According to DFT (r2SCAN), CoCuO3 (#148) has a lattice constant a of 4.832 Å and a c-axis length of 13.29 Å.